crystal; symmetry; functional; theoretical band-gap energy [eV]; lab value
rhombohedral Bi2Te3; R-3m; r2SCAN+D4; 0.8; band gap = 0.15 eV (300 K)
SrCuN; Pnma; HSE06; 1.1; -